ZrTaSn₂S₈ [P2/m], neutral native Sn interstitial (Snᵢ), relative to the pure elements, supercell of 24 atoms by r²SCAN+D3(BJ) → ΔE_f 1.38 eV
MgSc₃In₂, thin film exposing the (10-10) face, film thickness ~9 Å, {211}-oriented with respect to the parent cubic axes by HSEsol → calculated bandgap 0.00 eV
WRu₆Al₅ [Cmmm] by DFT-PBEsol → Θ_D (elastic) 502.9 K
Pt₃Cu₂(10-10) [P-3m1], slab thickness = 7.0 Å by hybrid DFT (HSE06) → E_vac − E_F 5.00 eV
Hf₃P(010) [Cmcm], slab thickness = 15.4 Å by WC (remark: doubtful: it includes the strain energy of another functional's geometry) → surface formation energy 2.20 J m-2
Y₃NiSn₅ [P31m], Al substituting for Sn (Al_{Sn}) (9-fold site), substituted fraction x = 1/15 by hybrid DFT (HSE06) → electronic DOS in a window of about ±0.4 eV centered on the Fermi energy 0.449 states/eV per atom
WNi₂, thin film exposing the (110) face, ~11 Å thick ({111} of the parent cubic lattice), outermost Ni replaced by Fe by DFT (r2SCAN) (remark: doubtful) → E_vac − E_F 5.36 eV
orthorhombic CaTiO₃ [Pnma], Ta substituting for Ti (Ta_{Ti}), substituted fraction x = 1/8 by RS-DDH (remark: doubtful: the k-mesh, or the interpolation on it, may be too coarse) → calculated largest eigenvalue gap in the neighborhood of the Fermi level 3.708 eV, total magnetization of the cell 0.500 μ_B, highest spin moment of any atom 0.068 μ_B [lab value: undoped CaTiO3 (Pnma): band gap 3.62 eV]
Mo₃VS₄Te₄ [Imm2], neutral S monovacancy (v_{S}) (next to 3 Mo), relative to the pure elements, supercell of 24 atoms by rVV10 → ΔE_f 3.42 eV
Zn₂Si₂P₃Sb [C2] by PET-OMat-S (machine-learned potential) → incompressibility 72 GPa
NbW(001) [P4/nmm], slab thickness = 6.5 Å by PET-OMAD-S (machine-learned potential) → surface formation energy 2.83 J m-2
Sc4In3N7 [Immm], neutral Sc vacancy (site 2 of 2), 28-atom cell by DFT-PBEsol (remark: doubtful: the moment doesn't fit the electron count, so bands are partly filled on this k-mesh) → total magnetization of the cell 1.286 μ_B, highest spin moment of any atom 0.262 μ_B
Ni₃In [P6₃/mmc], Au substituting for In (Au_{In}), substituted fraction x = 1/6 by BEEF-vdW → electronic DOS in a window of about ±0.4 eV centered on the Fermi energy 1.201 states/eV per atom, spin polarization near E_F -27.55 %, total magnetization of the cell 4.007 μ_B, highest spin moment of any atom 0.255 μ_B
Ge5Si [P21] by hybrid DFT (HSE06) → calculated minimum direct energy gap 1.143 eV
Ca₂SnS₄ [Ama2], neutral S monovacancy (V_{S}) (site 3 of 3), cell size N_atoms = 28 by hybrid DFT (HSE06) → calculated largest eigenvalue gap in the neighborhood of the Fermi level 2.955 eV, calculated energy gap between occupied and unoccupied states 2.955 eV [lab value: undoped Ca2SnS4 (orthorhombic): band gap 2.32 eV]
Y₆ScAlN₈ [R-3m], neutral Y monovacancy (V_{Y}) (site 1 of 3), relative to the pure elements, supercell of 48 atoms by TM (remark: doubtful: it includes the strain energy of another functional's geometry) → ΔE_f 9.05 eV
Au5Ag6Zn [Immm], (001) surface, 6.0 Å film by hybrid DFT (HSE06) → E_vac − E_F 4.50 eV
TiMoN(110) [I4₁md], slab thickness = 5.9 Å by DFT-PBEsol → electronic DOS in a window of about ±0.2 eV centered on the Fermi energy 0.950 states/eV per atom
KSrBr₃ [R-3] by DFT-PBEsol → elastic stiffness c13 11.51 GPa, elastic stiffness c33 16.33 GPa, elastic stiffness c44 5.40 GPa, Voigt-Reuss-Hill Poisson ratio ν_VRH 0.362
Ge₄Ga₄Bi₄Se₃S [P3m1] by rev-vdW-DF2 → energy of mixing ΔE_mix (reference states: GeGaBiSe and GeGaBiS, both in space group P3m1) -0.697 meV per atom
Ca₂Pd₃Zn [R-3m], neutral Zn monovacancy (V_{Zn}), relative to the pure elements, supercell of 24 atoms by DFT (r2SCAN) → ΔE_f 1.85 eV
CaFeNiSi₂ [I-4m2], Mo substituting for Fe (Mo_{Fe}), substituted fraction x = 1/5 by hybrid DFT (HSE06) → electronic DOS in a window of about ±0.4 eV centered on the Fermi energy 0.296 states/eV per atom
Pt₂NiCu₃, thin film exposing the (001) face, thickness: approx. 11 Å, indexing: ordered cell by DFT-PBEsol → electronic DOS in a window of about ±0.2 eV centered on the Fermi energy 1.069 states/eV per atom
ScOsGe [P-62m] by hybrid DFT (HSE06) (remark: doubtful: it includes the strain energy of another functional's geometry) → E_form -0.77 eV atom⁻¹